DFT results

compound; symmetry; theory; result
La2Mg2Co; P4/mmm; DFT (r2SCAN); density of states at the Fermi energy 0.77 per eV per atom
CuScW2O8; P-1; DFT (r2SCAN); "effective mass of holes at an angle of 16° to [10−1] 2.1 m_0; hole effective mass along [101] 3.2 m_0; hole effective mass at 13° from the normal to the ac plane 7.0 m_0"